First-principles data

## cubic VPt$_3$ (Pm$\bar{3}$m, no. 221)
WC results
remark: doubtful
magnetic moment per atom: 0.32 μB per atom
expt.: saturation moment per atom 0.0253 μB (Cu3Au type, atomically ordered)

## cubic HfRhCo$_4$ (F$\bar{4}$3m, no. 216)
DFT-HSE06 results
magnetic moment per atom: 1.21 μB per atom

## isoferroplatinum (FePt$_3$), -0.8% equibiaxial strain in (001)
WC results
remark: not the ground state
magnetic moment per atom: 1.06 μB per atom
expt.: unstrained FePt3 (disordered, Fm-3m): saturation moment per atom 1 μB (disordered by plastic deformation, 24.9 at.% Fe)

## monoclinic PtNi$_5$ (P2/m, no. 10)
r²SCAN+rVV10 results
magnetic moment per atom: 0.72 μB per atom

## tetragonal MnFe$_2$Co$_3$ (P4/mmm, no. 123), (110) biaxial strain, ε$_∥$ = +2.4%, ε$_⊥$ = 0
TM results
magnetic moment per atom: 2.33 μB per atom

## NiRhF6 (R-3), +1.2% biaxial strain in the (0001) plane
DFT-PBEsol results
magnetic moment per atom: 0.37 μB per atom

## trigonal MgMn$_2$P$_2$ (P$\bar{3}$m1, no. 164)
DFT-r2SCAN results
magnetic moment per atom: 1.11 μB per atom

## FeB-type manganese monoboride
DFT-PBEsol results
magnetic moment per atom: 0.87 μB per atom
expt.: saturation moment per atom 0.96 μB (extrapolated to 0 K)

## rhombohedral NaCeSe$_2$ (R$\bar{3}$m, no. 166)
DFT (LDA) results
magnetic moment per atom: 0.25 μB per atom

## MnNa₃H₆ (R3̄, No. 148)
r²SCAN+rVV10 results
magnetic moment per atom: 0.20 μB per atom

## cubic CrMn$_2$Ni (Fm$\bar{3}$m, no. 225), +3.6% equibiaxial strain in (001)
optPBE-vdW results
remark: doubtful
magnetic moment per atom: 1.07 μB per atom

## cubic ErInCu$_4$ (F$\bar{4}$3m, no. 216), at the lattice parameters of ErAuCu$_4$
WC results
magnetic moment per atom: 0.44 μB per atom